{"compound": "Ba3ZrTi2O9", "space_group": "Amm2", "system": "-3% axial strain in the [100] direction", "method": "PBE", "atomic volume [Å³ per atom]": 14}
{"compound": "NiSi", "space_group": "Pmmn", "system": "-2.25% axial strain in the [100] direction", "method": "r²SCAN", "mean density of states in a window of roughly ±0.2 eV centred on E_F [states/eV per atom]": 0.250, "average Fermi velocity [10⁵ m/s]": 6.016, "strain energy E_s [meV per atom]": 1.705, "uniaxial stress σ (positive in tension) [GPa]": -1.856}
{"compound": "Mo3Ge2Si4", "space_group": "Fmm2", "method": "PBEsol", "atomic volume [Å³ per atom]": 14}
{"compound": "TiSiO4", "space_group": "P-6m2", "method": "r²SCAN", "computed direct gap E_g,dir [eV]": 4.419}
{"compound": "cubic BSb", "method": "PBE", "directionally averaged hole effective mass (harmonic mean) [m_0]": 0.204}
{"compound": "Tl3SbS3", "space_group": "R3m", "system": "+2.25% axial strain in the [11-20] direction", "method": "r²SCAN", "total (electronic + ionic) dielectric constant": 21}
{"compound": "LaLu5Al2O12", "space_group": "Cm", "method": "PBEsol", "remark": "doubtful", "directionally averaged hole effective mass (harmonic mean) [m_0]": 2.085}
{"compound": "Cd3SeTe2", "space_group": "P3m1", "system": "at 4.5 GPa", "method": "PBE+D3", "remark": "without LO-TO splitting", "maximum zone-center phonon frequency (no LO-TO splitting) [1/cm]": 207}
{"compound": "CdMgSSe", "space_group": "P3m1", "method": "MACE-MPA-0 (machine-learned potential)", "atomic volume [Å³ per atom]": 27}
{"compound": "Ba2SiVS6", "space_group": "P-3m1", "method": "PBE", "net spin moment [Bohr magnetons per atom]": 0.1}
{"compound": "MoSTe", "space_group": "P-3m1", "system": "-1.5% (0001) biaxial strain", "method": "PET-OMAD-S+D3(BJ) (machine-learned potential)", "strain energy E_s [meV per atom]": 6.270, "average of the two in-plane principal stresses (tension taken as positive) [GPa]": -3.517}
{"compound": "YBiSbO4Br", "space_group": "I4/mmm", "system": "+1.5% biaxial strain in the (001) plane", "method": "HSE06@PBE", "computed band gap [eV]": 1.7}